La6Sb2AsTe3 in #12 by DFT (r2SCAN) -> theoretical E_g 0.00 eV
AlBN2 in #160, +2.25% [1-100]/[0001] shear strain by evGW0@r²SCAN -> theoretical E_g 4.31 eV
NaBeAs in P-6m2 by SCAN -> theoretical E_g 0.86 eV
Ba4AsSe2I in #10 by DFT-PBEsol -> theoretical E_g 0.23 eV
Sn6STe5 in #164 by r²SCAN+rVV10+SOC (remark: doubtful: the gap is so narrow that the bands may be crossed or inverted) -> theoretical E_g 0.10 eV
YMg3 in P63/mmc, on the lattice of YAl3 by rVV10 -> theoretical E_g 0.00 eV
RuPtCuAl in #47 by SCAN -> theoretical E_g 0.00 eV
BeCu2Cl4 in #121 by hybrid DFT (HSE06) -> theoretical E_g 4.05 eV
InAl2N3 in #156, uniaxial [0001] strain of +3%, laterally clamped by DFT-PBEsol -> theoretical E_g 0.87 eV
Ti6Si2As in #189 by DFT (LDA) -> theoretical E_g 0.00 eV
Cd8S7Se in #156 by HSE12+SOC -> theoretical E_g 1.89 eV
LaAgAs in #194 by HISS -> theoretical E_g 0.00 eV
RbNaIn2Si2 in #99 by BEEF-vdW -> theoretical E_g 0.00 eV
Ti3Co2Ir3 in #189, -3.6% uniaxial strain parallel to [0001] by AM05 -> theoretical E_g 0.00 eV
Mn3HgS2Te2 in #156 by DFT-PBEsol (remark: not the ground state) -> theoretical E_g 0.00 eV
BaMgAgGe2 in #119 by BEEF-vdW -> theoretical E_g 0.00 eV